r²SCAN+rVV10 gives the reaction O-H* + SiH3(NiPr2) → O-SiH3* + HNiPr2 (first ligand exchange) on hydroxylated hexagonal La$_2$O$_3$(0001) (10.0 OH nm⁻²) (1.20 nm² supercell) a d_Si-O (new bond, final state) of 1.60 Å.
r2SCAN meta-GGA predicts that an In atom (neighbours O at 2.11, 2.16, 2.16, 2.20, 2.20 and 2.24 Å; nearest metal In at 3.17 Å; 2.71 Å from the defect) at interstitial H (charge +1; as a hydroxyl; nearest metals In at 2.5 Å, In at 2.7 Å, In at 2.9 Å, In at 3.0 Å and In at 3.1 Å) in amorphous indium gallium oxide with an atomic In:Ga ratio of 3:1 (remark: not checked against measurements; a learned potential made the glass; without the cell's charged background, about 0.2 eV higher per unit of positive charge; with the core hole its sign may differ) has an initial-state ΔBE(In 1s) vs. the In mean in the defect-free film of 0.31 eV and an In 1s binding energy shift in the initial-state approximation, relative to the same atom without the defect of 0.47 eV.
ωB97M-V//ωB97X-D3(BJ) gives the gas-phase ligand exchange Ru(acac)3 + BH3 → RuH(acac)2 + BH2OC(CH3)(CHC(CH3)(O)) (acac: acetylacetonate) (remark: not checked against measurements) a doublet-path TS enthalpy at 298 K, elementary step 1 of 2, from separated reactants of -22.4 kJ/mol.
PBEsol on HSE06 geometries predicts that an arsenic-for-silicon substitution next to a sulfur-for-oxygen substitution in alpha-quartz O$_2$Si (charge 0, spin 1/2, about C1 symmetry, nucleus: Si with 4 O at 1.61 to 1.62 Å, 3.96 Å from the atom with the most spin) (remark: the isotropic part lacks core polarization) has a Fermi-contact hyperfine coupling a for silicon-29 of -14.8 MHz and an anisotropic ²⁹Si hyperfine constant b (A∥ = a + 2b) of -0.90 MHz.
r²SCAN molecular dynamics gives the recoil ejection of AlF2 from the surface of AlN(0001) with three F for every four top Al atoms (outward-normal kick to the whole AlF$_2$ group incl. shared ligands, 3 Al-N and 2 F-Al bonds to the surface, Al 1.69 Å below the highest atom, 1.00 nm² cell, 0 K, one trajectory, 18.94 eV recoil) a change in AlF$_2$ height from 0 to 78.32 fs of 3.53 Å and a change in AlF$_2$ height from 0 to 100.63 fs of 4.03 Å.
transition-state theory on r²SCAN on r²SCAN+rVV10 geometries gives one N2 molecule in InGaZnO$_4$ glass (remark: not checked against measurements; a learned potential made the glass; uncertain by an order of magnitude or more; a real film may be far more permeable; in some cells the gas reacts beyond the saddle, or the gas is partly an ion, which semilocal DFT favours, or a lower path may be missing, or what the saddle joins is unconfirmed, or the barrier is only a lower bound for its path, or one of the path's saddles is unconfirmed, so the barrier may be too low) a lg P at 25 °C (permeability P in mol/(m·s·Pa), dilute permeant, median over 5 cells) of -86.7, a lg P at 200 °C (permeability P in mol/(m·s·Pa), dilute permeant, median over 5 cells) of -60.4 and a lg P at 400 °C (permeability P in mol/(m·s·Pa), dilute permeant, median over 5 cells) of -47.1.
r2SCAN meta-GGA gives palladium at the coincidence-lattice interface of iridium (111) with the titanium-terminated (111) face of TiN (on the highest-compression Ir site, 1 solute per 1.02 nm², 16:13 surface-cell ratio, 13.9° in-plane rotation, TiN under 0.8% and 0.8% strain) (remark: not checked against measurements; an idealized interface, with no sites tried inside the TiN) a ΔE$_{seg}$ (bulk Ir substitutional reference, negative = exothermic segregation) of -0.15 eV.
HSE06 hybrid DFT gives a magnesium-for-aluminum substitution next to a copper interstitial defect in alpha-Al$_2$O$_3$ (charge +1, spin 1/2, about C1 symmetry, nucleus: O with 4 Al at 1.90 to 2.08 Å and 1 Cu at 2.09 Å, 2.09 Å from the atom with the most spin) an isotropic hyperfine parameter a for ¹⁷O of 4.06 MHz, an axial component of the ¹⁷O hyperfine tensor, (A∥ − A$_{iso}$)/2 of -0.62 MHz, a ¹⁷O quadrupolar coupling constant C$_Q$ of 2.10 MHz, an EFG asymmetry parameter η of 0.59, a spin-up minus spin-down electron count in the atom's Voronoi cell of -0.004 electrons and a PAW-sphere p spin population of the atom of -0.002 electrons.